Calculated properties

| Formula | System | Theory | Remark | Result |
|---|---|---|---|---|
| the transition state of the gas-phase reaction CH3CH2SH + SiH(OSiH3)3 → H2 + Si(OSiH3)3(SCH2CH3) | singlet path; second reactant: a molecular model of a hydride; surface modeled: silica | ωB97X-D3(BJ) | - | magnitude of the imaginary frequency 1298 cm-1; H-Si distance (additional bond between the two reactants) 1.92 Å; H-Si Mayer bond order (additional bond between the two reactants) 0.14; total Hirshfeld charge on the first reactant's atoms 0.19 e |
| amorphous InGaZnO_x (In/Ga/Zn molar ratio 2/1/2) | O vacancy (charge +1; the missing O was bonded to 2 Ga and 1 Zn; nearest metals Ga at 1.7 Å, Zn at 2.0 Å, Ga at 2.3 Å, Zn at 3.0 Å and In at 3.1 Å) | DFT-HSE06 | not checked against measurements; a learned potential made the glass; it may ionize in a larger cell | energy relative to the mean of the two neighbouring charge states (positive if this form is never stable) 0.55 eV |
| CCHCHCCCH₂CH₂CO* dissociation into CH₂CH₂CCCHCHC* and CO* on Ir(211) | - | harmonic transition-state theory on r2SCAN+rVV10//rev-vdW-DF2 | the same calculation in rev-vdW-DF2 missed its lab check on barriers | log10 of the forward rate constant in s⁻¹ (200 °C) 4.5; log10 of the forward rate constant in s⁻¹ (300 °C) 6.1; log10 of the forward rate constant in s⁻¹ (400 °C) 7.2; log10 of the backward rate constant in s⁻¹ (300 °C, per site at unit coverages) -2.4 |
| aqueous cleavage of the Si-Si bond of SiH(OSiH3)(SiH3)-SiH3 (a cluster model of silicon's native oxide) by water | 3 additional explicit water molecules, pure water, associative mechanism | DLPNO-CCSD(T)/CBS//B3LYP-D4 plus ωB97M-V/SMD solvation | this method missed its lab check; the change with temperature is unreliable | log10 of the Eyring rate per bond in s⁻¹ (80 °C, in pure water) -6.6; log10 of the Eyring rate per bond in s⁻¹ (160 °C, in pure water) -4.5 |